Relaxed structures from a DFT study of these cases:
- interstitial P in Co (Fm-3m); ferromagnetic
- a neutral Co vacancy in Co (Fm-3m); ferromagnetic
- P trapped at a vacancy in Co (Fm-3m); ferromagnetic
- P migration by the interstitial mechanism in Co (Fm-3m); ferromagnetic

They can include metastable forms, forms that only their symmetry keeps from distorting, and reference structures, such as a clean host or a free molecule. Many lattices were held, and may come from another functional. Learned potentials proposed many of the starting structures, and made any amorphous part.

A supercell (108 Co and 1 P atoms, net moment 178.9 μB), relaxed in RPBE:
109
Lattice="0 -10.6606 0 -10.6606 0 0 0 0 -10.6606" pbc="T T T"
P -8.852 -8.873 -8.893
Co -6.786 -8.886 -8.882
Co -3.553 -8.884 -8.883
Co -0.274 -8.886 -8.881
Co -5.285 -7.057 -8.884
Co -1.812 -7.067 -8.883
Co -8.891 -6.802 -8.882
Co -7.062 -5.29 -8.884
Co -3.55 -5.304 -8.884
Co -0.048 -5.286 -8.884
Co -8.884 -3.552 -8.884
Co -5.303 -3.552 -8.884
Co -1.803 -3.552 -8.884
Co -7.064 -1.814 -8.884
Co -3.55 -1.804 -8.884
Co -0.045 -1.818 -8.884
Co -8.89 -0.288 -8.882
Co -5.283 -0.052 -8.884
Co -1.814 -0.041 -8.883
Co -5.284 -8.883 -7.055
Co -1.813 -8.883 -7.066
Co -7.082 -7.087 -7.085
Co -3.55 -7.094 -7.095
Co -0.025 -7.08 -7.079
Co -8.884 -5.287 -7.06
Co -5.322 -5.323 -7.097
Co -1.784 -5.322 -7.096
Co -7.094 -3.552 -7.096
Co -3.554 -3.554 -7.096
Co -0.012 -3.552 -7.094
Co -8.883 -1.815 -7.063
Co -5.321 -1.785 -7.097
Co -1.785 -1.785 -7.097
Co -7.082 -0.023 -7.083
Co -3.549 -0.013 -7.094
Co -0.028 -0.028 -7.077
Co -8.891 -8.888 -6.816
Co -7.065 -8.884 -5.292
Co -3.55 -8.884 -5.303
Co -0.045 -8.884 -5.289
Co -8.883 -7.064 -5.292
Co -5.322 -7.097 -5.323
Co -1.784 -7.096 -5.322
Co -7.096 -5.324 -5.324
Co -3.554 -5.324 -5.324
Co -0.009 -5.322 -5.322
Co -8.882 -3.553 -5.304
Co -5.324 -3.553 -5.324
Co -1.783 -3.554 -5.324
Co -7.096 -1.784 -5.323
Co -3.553 -1.784 -5.324
Co -0.01 -1.786 -5.321
Co -8.883 -0.044 -5.289
Co -5.322 -0.01 -5.322
Co -1.785 -0.011 -5.321
Co -8.885 -8.884 -3.553
Co -5.303 -8.884 -3.554
Co -1.803 -8.884 -3.554
Co -7.095 -7.096 -3.554
Co -3.554 -7.096 -3.553
Co -0.011 -7.094 -3.554
Co -8.883 -5.304 -3.554
Co -5.324 -5.324 -3.553
Co -1.783 -5.324 -3.553
Co -7.096 -3.554 -3.553
Co -3.553 -3.554 -3.553
Co -0.011 -3.554 -3.554
Co -8.883 -1.804 -3.554
Co -5.324 -1.784 -3.554
Co -1.783 -1.784 -3.553
Co -7.094 -0.012 -3.554
Co -3.554 -0.012 -3.553
Co -0.012 -0.013 -3.554
Co -7.062 -8.884 -1.817
Co -3.55 -8.883 -1.804
Co -0.048 -8.884 -1.821
Co -8.883 -7.062 -1.817
Co -5.322 -7.097 -1.784
Co -1.783 -7.097 -1.785
Co -7.097 -5.324 -1.783
Co -3.553 -5.324 -1.783
Co -0.01 -5.322 -1.786
Co -8.883 -3.553 -1.803
Co -5.324 -3.554 -1.784
Co -1.783 -3.554 -1.783
Co -7.096 -1.783 -1.784
Co -3.553 -1.784 -1.783
Co -0.01 -1.786 -1.786
Co -8.883 -0.047 -1.819
Co -5.321 -0.01 -1.785
Co -1.784 -0.011 -1.786
Co -8.891 -8.888 -0.303
Co -5.285 -8.883 -0.05
Co -1.813 -8.884 -0.039
Co -7.085 -7.086 -0.022
Co -3.549 -7.095 -0.012
Co -0.026 -7.081 -0.025
Co -8.883 -5.288 -0.045
Co -5.323 -5.324 -0.01
Co -1.784 -5.323 -0.011
Co -7.094 -3.552 -0.012
Co -3.554 -3.554 -0.012
Co -0.011 -3.552 -0.013
Co -8.883 -1.815 -0.043
Co -5.322 -1.784 -0.01
Co -1.784 -1.785 -0.011
Co -7.08 -0.022 -0.025
Co -3.549 -0.012 -0.013
Co -0.027 -0.029 -0.03

A supercell (108 Co and 1 P atoms, net moment 179 μB), relaxed in RPBE:
109
Lattice="0 -10.6606 0 -10.6606 0 0 0 0 -10.6606" pbc="T T T"
Co -3.526 -7.074 -10.658
Co -0.028 -7.074 -10.659
Co -8.918 -5.304 -10.659
Co -5.298 -5.304 -10.659
Co -1.777 -5.31 -10.651
Co -3.532 -3.554 -10.651
Co -0.022 -3.554 -10.651
Co -8.918 -1.805 -10.659
Co -5.297 -1.806 -10.659
Co -1.777 -1.799 -10.651
Co -3.526 -0.034 -10.659
Co -0.027 -0.034 -10.659
P -7.108 -8.887 -10.208
Co -8.868 -10.645 -8.873
Co -5.346 -10.646 -8.873
Co -3.528 -8.884 -8.868
Co -0.026 -8.884 -8.868
Co -8.869 -7.123 -8.873
Co -5.346 -7.123 -8.872
Co -1.777 -7.101 -8.875
Co -10.651 -5.341 -8.878
Co -7.108 -5.306 -8.868
Co -3.564 -5.341 -8.878
Co -8.89 -3.554 -8.875
Co -5.324 -3.554 -8.875
Co -1.777 -3.554 -8.88
Co -10.65 -1.767 -8.878
Co -7.108 -1.803 -8.868
Co -3.564 -1.767 -8.878
Co -1.777 -0.007 -8.875
Co -7.107 -8.884 -8.178
Co -1.777 -8.884 -7.088
Co -3.543 -7.091 -7.101
Co -0.011 -7.091 -7.101
Co -8.901 -5.321 -7.101
Co -5.314 -5.321 -7.101
Co -1.777 -5.317 -7.11
Co -7.107 -3.554 -7.087
Co -3.54 -3.554 -7.11
Co -0.014 -3.554 -7.11
Co -8.901 -1.788 -7.101
Co -5.314 -1.788 -7.101
Co -1.777 -1.791 -7.11
Co -3.544 -0.018 -7.101
Co -0.01 -0.017 -7.101
Co -9.046 -8.884 -7.006
Co -5.168 -8.884 -7.007
Co -7.107 -6.945 -7.006
Co -7.107 -0.163 -7.007
Co -7.107 -8.884 -5.36
Co -3.512 -8.884 -5.285
Co -0.042 -8.884 -5.285
Co -8.906 -7.086 -5.297
Co -5.309 -7.086 -5.298
Co -1.777 -7.091 -5.333
Co -7.108 -5.289 -5.285
Co -3.543 -5.32 -5.331
Co -0.011 -5.32 -5.331
Co -8.9 -3.554 -5.333
Co -5.314 -3.554 -5.332
Co -1.777 -3.554 -5.327
Co -7.107 -1.819 -5.285
Co -3.543 -1.788 -5.331
Co -0.011 -1.788 -5.331
Co -8.906 -0.022 -5.298
Co -5.309 -0.022 -5.298
Co -1.777 -0.017 -5.333
Co -8.883 -8.884 -3.563
Co -5.332 -8.884 -3.563
Co -1.777 -8.884 -3.561
Co -7.107 -7.109 -3.563
Co -3.539 -7.091 -3.555
Co -0.015 -7.091 -3.555
Co -8.9 -5.316 -3.555
Co -5.314 -5.317 -3.555
Co -1.777 -5.324 -3.555
Co -7.107 -3.555 -3.561
Co -3.547 -3.554 -3.555
Co -0.007 -3.554 -3.555
Co -8.9 -1.792 -3.555
Co -5.314 -1.792 -3.555
Co -1.777 -1.784 -3.555
Co -7.107 0 -3.563
Co -3.539 -0.017 -3.555
Co -0.015 -0.017 -3.555
Co -7.107 -8.885 -1.824
Co -3.503 -8.884 -1.835
Co -0.051 -8.884 -1.835
Co -8.915 -7.076 -1.81
Co -5.3 -7.077 -1.81
Co -1.777 -7.09 -1.779
Co -7.107 -5.281 -1.835
Co -3.54 -5.317 -1.778
Co -0.014 -5.318 -1.778
Co -8.902 -3.555 -1.78
Co -5.312 -3.555 -1.779
Co -1.777 -3.554 -1.78
Co -7.108 -1.829 -1.836
Co -3.54 -1.791 -1.778
Co -0.014 -1.791 -1.778
Co -8.916 -0.032 -1.81
Co -5.3 -0.032 -1.81
Co -1.777 -0.019 -1.779
Co -9.138 -8.884 -0.083
Co -5.077 -8.884 -0.082
Co -7.108 -6.856 -0.082
Co -7.107 -0.256 -0.083
Co -1.777 -8.884 -0.01
Co -7.108 -3.554 -0.01

A supercell (107 Co and 1 P atoms, net moment 179.4 μB), relaxed in RPBE:
108
Lattice="0 -10.6606 0 -10.6606 0 0 0 0 -10.6606" pbc="T T T"
Co -7.108 -8.884 -8.883
Co -3.553 -8.884 -8.883
Co 0 -8.883 -8.882
Co -8.883 -7.109 -8.883
Co -5.33 -7.108 -8.886
Co -1.777 -7.109 -8.883
Co -7.107 -5.331 -8.886
Co -3.554 -5.331 -8.886
Co 0 -5.331 -8.883
Co -8.883 -3.554 -8.883
Co -5.33 -3.555 -8.886
Co -1.777 -3.554 -8.883
Co -7.108 -1.778 -8.883
Co -3.553 -1.778 -8.883
Co 0 -1.78 -8.882
Co -8.882 -0.001 -8.882
Co -5.33 -0.001 -8.883
Co -1.779 -0.001 -8.882
Co -8.883 -8.884 -7.108
Co -5.33 -8.887 -7.107
Co -1.777 -8.884 -7.108
Co -7.107 -7.108 -7.107
Co -3.554 -7.108 -7.107
Co 0 -7.119 -7.119
Co -8.886 -5.331 -7.107
Co -5.33 -5.331 -7.109
Co -1.775 -5.331 -7.107
Co -7.107 -3.554 -7.107
Co -3.554 -3.554 -7.107
Co 0 -3.543 -7.119
Co -8.883 -1.778 -7.108
Co -5.33 -1.775 -7.107
Co -1.778 -1.778 -7.108
Co -7.118 -0.001 -7.119
Co -3.542 -0.001 -7.119
Co 0 -0.001 -7.094
Co -7.107 -8.887 -5.33
Co -3.554 -8.887 -5.331
Co 0 -8.883 -5.331
Co -8.886 -7.108 -5.33
Co -5.33 -7.11 -5.33
Co -1.775 -7.108 -5.33
Co -7.109 -5.331 -5.33
Co -3.552 -5.331 -5.33
Co 0 -5.331 -5.33
Co -8.886 -3.555 -5.331
Co -5.33 -3.552 -5.331
Co -1.775 -3.555 -5.331
Co -7.107 -1.775 -5.331
Co -3.554 -1.775 -5.331
Co 0 -1.779 -5.331
Co -8.883 -0.001 -5.331
Co -5.33 -0.001 -5.331
Co -1.778 -0.001 -5.331
Co -8.883 -8.884 -3.553
Co -5.33 -8.887 -3.554
Co -1.777 -8.884 -3.553
Co -7.107 -7.108 -3.554
Co -3.553 -7.108 -3.554
Co -8.886 -5.331 -3.554
Co -5.33 -5.331 -3.552
Co -1.775 -5.331 -3.554
Co -7.107 -3.554 -3.554
Co -3.554 -3.554 -3.554
Co -8.883 -1.778 -3.553
Co -5.33 -1.775 -3.554
Co -1.778 -1.778 -3.553
Co 0 -0.001 -3.567
Co 0 -7.12 -3.542
Co 0 -3.543 -3.542
Co -7.118 -0.001 -3.543
Co -3.542 -0.001 -3.543
Co -7.108 -8.884 -1.778
Co -3.553 -8.884 -1.778
Co 0 -8.883 -1.779
Co -8.883 -7.109 -1.778
Co -5.33 -7.108 -1.775
Co -1.777 -7.109 -1.778
Co -7.107 -5.331 -1.775
Co -3.554 -5.331 -1.775
Co 0 -5.331 -1.778
Co -8.883 -3.554 -1.778
Co -5.33 -3.555 -1.775
Co -1.777 -3.553 -1.778
Co -7.108 -1.778 -1.778
Co -3.553 -1.778 -1.778
Co 0.001 -1.78 -1.779
Co -8.882 -0.001 -1.779
Co -5.33 -0.001 -1.778
Co -1.779 -0.001 -1.78
Co -8.882 -8.883 -0.001
Co -5.33 -8.883 0
Co -1.778 -8.883 0
Co -7.118 -7.119 0
Co -3.542 -7.119 0
Co 0 -7.095 0
Co -8.883 -5.331 0
Co -5.33 -5.331 0
Co -1.778 -5.331 0
Co 0 -3.568 0
Co -7.119 -3.543 0
Co -3.542 -3.543 0
Co -8.882 -1.78 0
Co -5.33 -1.779 0
Co -1.779 -1.78 0
Co -7.094 -0.001 0
Co -3.567 -0.001 0
P -0.005 -0.005 0
